Computed values

r²SCAN gives Zr4Hf5C (P63/mmc) (ISPIN = 1) a volume of 21.1 Å³ per atom. GGA-PBE gives Pt4Ho3Si4 (Immm) an energy of formation of -1.10 eV per atom.